Calculated properties

hybrid DFT (HSE06) gives a substitutional hafnium impurity at the zinc site (Hf_Zn) in inverse spinel Zn2SnO4 in P4122 (Wyckoff site 4a, coordination number 6 with O ligands, mean distance 2.13 Å, each chemical potential equal to the energy per atom of the pure element) (remark: a hybrid suits this metal reservoir poorly; not checked against measurements) a defect formation energy at mid-gap of -6.41 eV, a q minimizing the formation energy E_f(q) at EF = Eg/2 above the VBM of 2 e and a ΔEf(q = +2) with the Fermi energy at the VBM of -9.74 eV.
hybrid DFT (HSE06) predicts that Dy-site C in cubic dysprosium oxide in No. 206 (on the 24d site with 6 O neighbours at a mean 2.28 Å, with the pure elements as reservoirs) (remark: the guest's 4f shell is frozen; not checked against measurements) has a defect formation energy at mid-gap of 8.24 eV, a q minimizing the formation energy E_f(q) at EF = Eg/2 above the VBM of 1 e, a ΔEf(q = +1) with the Fermi energy at the VBM of 5.50 eV, a ΔEf(q = -1) with the Fermi energy at the VBM of 12.99 eV and a ΔEf(q = -3) with the Fermi energy at the VBM of 23.22 eV.
r2SCAN with HSE06 band edges gives a substitutional potassium impurity at the silicon site (K_Si) in Si2ON2 in Cmc21 (chemical potentials referenced to the elemental phases) (remark: not converged with the cell's size; not checked against measurements) a defect formation energy at mid-gap of 8.45 eV and a q minimizing the formation energy E_f(q) at EF = Eg/2 above the VBM of -2 e.
r2SCAN+rVV10 with HSE06 band edges gives a substitutional rhodium impurity at the molybdenum site (Rh_Mo) in 2H-MoS2 (chemical potentials referenced to the elemental phases) (remark: not checked against measurements) a defect formation energy at mid-gap of 4.07 eV and a q minimizing the formation energy E_f(q) at EF = Eg/2 above the VBM of 0.00 e.
hybrid DFT (HSE06) gives zinc in an interstitial position (Zn_i) in zinc-blende AlAs (chemical potentials referenced to the elemental phases) (remark: a lower state may be missing; not checked against measurements) a defect formation energy at mid-gap of 2.10 eV, a q minimizing the formation energy E_f(q) at EF = Eg/2 above the VBM of 2 e, a ΔEf(q = +2) with the Fermi energy at the VBM of 0.01 eV and a ΔEf(q = 0) with the Fermi energy at the VBM of 2.65 eV.
r2SCAN with HSE06 band edges predicts that a substitutional phosphorus impurity (P_C) in C in Fd-3m (chemical potentials referenced to the elemental phases) (remark: not checked against measurements) has a defect formation energy at mid-gap of 4.95 eV and a q minimizing the formation energy E_f(q) at EF = Eg/2 above the VBM of 1 e.
r2SCAN with HSE06 band edges predicts that a substitutional zirconium impurity at the silicon site (Zr_Si) in 3C-SiC (chemical potentials referenced to the elemental phases) (remark: not checked against measurements) has a defect formation energy at mid-gap of 2.10 eV and a q minimizing the formation energy E_f(q) at EF = Eg/2 above the VBM of 0.00 e.
rev-vdW-DF2 with HSE06 band edges gives nickel in an interstitial position (Ni_i) in Ta3N5 in Cmcm (chemical potentials referenced to the elemental phases) (remark: a lower state may be missing; not checked against measurements) a defect formation energy at mid-gap of 0.45 eV and a q minimizing the formation energy E_f(q) at EF = Eg/2 above the VBM of 1 e.
hybrid DFT (HSE06) predicts that magnesium in an interstitial position (Mg_i) in alpha-Si3N4 (chemical potentials referenced to the elemental phases) (remark: a lower state may be missing; not checked against measurements) has a defect formation energy at mid-gap of 1.61 eV, a q minimizing the formation energy E_f(q) at EF = Eg/2 above the VBM of 2 e, a ΔEf(q = +2) with the Fermi energy at the VBM of -4.52 eV and a ΔEf(q = 0) with the Fermi energy at the VBM of 3.85 eV.
hybrid DFT (HSE06) gives a substitutional lithium impurity at the zirconium site (Li_Zr) in tetragonal ZrO2 (chemical potentials referenced to the elemental phases) (remark: a hybrid suits this metal reservoir poorly; not checked against measurements) a defect formation energy at mid-gap of 6.80 eV, a q minimizing the formation energy E_f(q) at EF = Eg/2 above the VBM of -3 e, a ΔEf(q = +2) with the Fermi energy at the VBM of 7.77 eV, a ΔEf(q = -1) with the Fermi energy at the VBM of 11.77 eV and a ΔEf(q = -3) with the Fermi energy at the VBM of 15.41 eV.
rev-vdW-DF2 with HSE06 band edges gives a substitutional iodine impurity at the silicon site (I_Si) in beta-MoSi2 (chemical potentials referenced to the elemental phases) (remark: an unsure finite-size correction; not checked against measurements) a defect formation energy at mid-gap of 7.12 eV and a q minimizing the formation energy E_f(q) at EF = Eg/2 above the VBM of -1 e.
hybrid DFT (HSE06) predicts that ruthenium in an interstitial position (Ru_i) in zinc-blende ZnSe (chemical potentials referenced to the elemental phases) (remark: a lower state may be missing; a hybrid suits this metal reservoir poorly; not checked against measurements) has a defect formation energy at mid-gap of 2.83 eV, a q minimizing the formation energy E_f(q) at EF = Eg/2 above the VBM of 1 e, a ΔEf(q = +2) with the Fermi energy at the VBM of 0.74 eV, a ΔEf(q = +1) with the Fermi energy at the VBM of 1.62 eV and a ΔEf(q = 0) with the Fermi energy at the VBM of 3.21 eV.